Task: estimate the r²SCAN result for dissolved Au in V2N [P-31m] (rich limits set by the pure elements or spontaneous vacancies, ignoring other compounds) (remark: this method missed its lab check; this route is in doubt).
Answer: equilibrium activation energy for diffusion by the V vacancy mechanism, relative to its most stable site (V-rich limit) 4.82 eV and activation energy for V-vacancy-mediated diffusion at equilibrium under N-rich conditions, referenced to the most stable site 3.18 eV